Compound  Symmetry  Functional  Result
SbAsTe3  No. 12  r²SCAN+rVV10  magnetic moment 0.00 μB/atom
calcium aluminum telluride CaAl2Te4  No. 97  HSE06  complexity factor of the holes in HSE06 2.7; hole mass in HSE06, in the lightest direction 0.27 mₑ; hole mass in HSE06, in the heaviest direction 0.99 mₑ; least vertical distance from the holes' band to the next, near its edge, in HSE06 0.17 eV; assured complexity factor of the holes in HSE06 2.7; assured density-of-states mass of the holes in HSE06 1.00 mₑ